Simulation summary

Crystal  Functional  Remark  Valence offset (film less substrate) [eV]  Conduction offset (film less substrate) [eV]  measured
tetragonal XeF2(101)/cubic Ge(100) heterointerface  r2SCAN+rVV10 with HSE06 band edges  -  -3.50  -0.295  -
cubic LiZnN(110)/rhombohedral Ga2O3(01-12) heterointerface  r2SCAN+rVV10 with HSE06 band edges  -  2.27  -0.466  -
P63mc CdSe(11-20) on P-3m1 La2O3(0001)  r2SCAN+rVV10 with HSE06 band edges  -  1.14  -2.68  -
P42/nmc ZrO2(100) on P21/m ZrS3(001)  r2SCAN+rVV10 with HSE06 band edges  -  0.279  4.01  -
cubic PbSe(110)/tetragonal GeO2(110) heterointerface, coincidence cell 2  r2SCAN+rVV10 with HSE06 band edges  -  3.17  -0.267  -
tetragonal Zr3GeO8(001)/cubic C(100) heterointerface  r2SCAN+rVV10 with HSE06 band edges  -  -2.88  -2.47  -
tetragonal SnO(001)/cubic PtP2(100) heterointerface  r2SCAN+rVV10 with HSE06 band edges  -  0.511  -1.00  -
P42/mnm MgF2(110) on P42/mnm SnO2(100)  r2SCAN+rVV10 with HSE06 band edges  -  -1.87  4.90  -
trigonal SnS2(0001)/cubic Si(100) heterointerface, coincidence cell 2  r2SCAN+rVV10 with HSE06 band edges  -  -0.719  0.449  -
orthorhombic Li2PdO2(001)/cubic Si(111) heterointerface, coincidence cell 4  r2SCAN+rVV10 with HSE06 band edges  -  -1.02  1.11  -
F-43m YPtSb(110) on Fm-3m NaI(100)  r2SCAN+rVV10 with HSE06 band edges  -  3.77  -0.0517  -
tetragonal Ba3In2O6(001)/cubic GaAs(110) heterointerface, coincidence cell 2  r2SCAN+rVV10 with HSE06 band edges  -  -1.41  -0.603  -
tetragonal LaOCl(001)/cubic Si(100) heterointerface  r2SCAN+rVV10 with HSE06 band edges  -  -3.58  0.910  -
hexagonal ZnO(11-20)/monoclinic HfS3(001) heterointerface  r2SCAN+rVV10 with HSE06 band edges  -  0.241  0.825  -
P4/nmm PbClF(001) on Pm-3m BaSnO3(100)  r2SCAN+rVV10 with HSE06 band edges  -  -1.56  0.143  -
tetragonal MgGeAs2(001)/trigonal BaZnO2(01-12) heterointerface  r2SCAN+rVV10 with HSE06 band edges  -  0.923  -1.54  -
hexagonal BN(0001)/monoclinic BiVO4(110) heterointerface  r2SCAN+rVV10 with HSE06 band edges  -  -0.120  2.26  -
orthorhombic Sb2Se3(100)/cubic RuS2(100) heterointerface  r2SCAN+rVV10 with HSE06 band edges  -  0.755  0.347  -
triclinic Bi4O7(010)/cubic Ge(111) heterointerface  r2SCAN+rVV10 with HSE06 band edges  -  -0.864  0.556  -
hexagonal LaSeF(10-14)/hexagonal YSF(10-10) heterointerface, coincidence cell 2  r2SCAN+rVV10 with HSE06 band edges  -  0.612  -0.474  -
cubic Cs2PtCl6(100)/cubic LiCl(100) heterointerface  r2SCAN+rVV10 with HSE06 band edges  -  1.12  -3.62  -
monoclinic BaBiO3(111)/rhombohedral RbTbS2(10-14) heterointerface  r2SCAN+rVV10 with HSE06 band edges  4f levels left out  0.161  -2.38  -
orthorhombic Bi2Al4O9(010)/monoclinic Ga2O3(100) heterointerface  r2SCAN+rVV10 with HSE06 band edges  -  0.775  0.466  -
F-43m CdTe(110) on F-43m GaAs(110)  r2SCAN+rVV10 with HSE06 band edges  -  -0.452  -0.466  the interface of GaAs with CdTe: valence band offset 0.1 eV (in size, average, CdTe(111) on GaAs(001), photoemission), conduction band offset 0.13 eV (GaAs's edge is the higher, (110) face, crystalline CdTe on cleaved GaAs(110), photoemission)
cubic KI(110)/tetragonal CuInSe2(110) heterointerface  r2SCAN+rVV10 with HSE06 band edges  -  -1.69  2.28  -
orthorhombic Cu3PSe4(010)/cubic Si(111) heterointerface  r2SCAN+rVV10 with HSE06 band edges  -  -0.0350  -0.0791  -
P63/mmc YCuO2(10-10) on I-42d SiO2(110)  r2SCAN+rVV10 with HSE06 band edges  -  2.92  -0.980  -
Fm-3m Na2S(110) on Fm-3m ScN(100)  r2SCAN+rVV10 with HSE06 band edges  -  -1.67  0.994  -
cubic CaO(100)/cubic GaAs(110) heterointerface  r2SCAN+rVV10 with HSE06 band edges  -  -1.77  2.24  -
hexagonal BeO(11-20)/tetragonal GeO2(100) heterointerface, coincidence cell 2  r2SCAN+rVV10 with HSE06 band edges  -  1.01  6.86  -
monoclinic YTaO4(001)/rhombohedral CaCN2(01-12) heterointerface  r2SCAN+rVV10 with HSE06 band edges  -  -2.45  -1.68  -
Fm-3m Ba2MgWO6(110) on R-3m Ba3As2O8(01-12), fit 2  r2SCAN+rVV10 with HSE06 band edges  -  0.381  -1.60  -